{"formula": "AlMg2SbN4", "sg": "#31", "xc": "DD-PBE0", "calculated smallest direct gap [eV]": 3.407}
{"formula": "Cu5AgNi", "sg": "#160", "case": "+2% (0001) biaxial strain, out-of-plane dimension fixed", "xc": "GGA-PBEsol", "density of states within about 0.2 eV of the Fermi level [states/eV per atom]": 0.459, "energy relative to the unstrained cell [meV/atom]": 10.95, "mean in-plane stress, positive in tension [GPa]": 6.816}